Simulation summary

DFT (r2SCAN) gives SrIn4Sn (P6/mmm, no. 191) a magnitude of the In quadrupole coupling constant of 60.2 MHz, a highest zero-field quadrupole resonance frequency of the In nuclei of 10.0 MHz, a main component V_zz of the EFG tensor at Sn of -11.3 ×10²¹ V/m² and an asymmetry parameter of the electric field gradient at Sn of 0.00.
DFT (r2SCAN) predicts that Pt2MnSi (Cmcm, no. 63) has a K_0 of 185 GPa.
DFT (r2SCAN) predicts that CoNi2Pt4Cu (P4mm) has a μ_0M of 0.58 T and a P(E_F) of -58 %.
DFT (r2SCAN) predicts that Ba2SrBiO6 (P-31c, no. 163) has a net magnetic moment μ of 0.10 Bohr magnetons per atom.
DFT (r2SCAN) gives ScZrAs2 (I4_1/amd, no. 141) (remark: metallic, and in good metals electrons carry most of the heat) a K/μ of 1.61, a longitudinal acoustic velocity of 5.86 km s⁻¹, a transverse sound velocity of 3.41 km s⁻¹, an average speed of sound of 3.79 km s⁻¹, a Θ_D of 413 K and a minimum lattice thermal conductivity of 0.95 W m⁻¹ K⁻¹.
DFT (r2SCAN) predicts that HfTaN (P4/nmm) (remark: metallic, and in good metals electrons carry most of the heat) has an electronic part of the thermal conductivity at 300 K derived from the electrical resistivity via the W–F law of 28 W m⁻¹ K⁻¹, a K/μ of 1.92, a longitudinal acoustic velocity of 5.21 km s⁻¹, a transverse sound velocity of 2.89 km s⁻¹, an average speed of sound of 3.22 km s⁻¹, a Θ_D of 397 K and a minimum lattice thermal conductivity of 1.0 W m⁻¹ K⁻¹.
DFT (r2SCAN) gives Sr2InHfO6 (P2_1/c, no. 14) an elastic constant C44 of 59.9 GPa, an elastic constant C55 of 53.1 GPa, an elastic constant C66 of 68.5 GPa, an elastic constant C15 of 0.7 GPa, an elastic constant C25 of -3.3 GPa and an elastic constant C35 of 2.3 GPa.
DFT (r2SCAN) predicts that ScRh2B2 (I4/mmm, no. 139) has an average interband contribution to Im(ε) in the 800–2500 nm range of 23.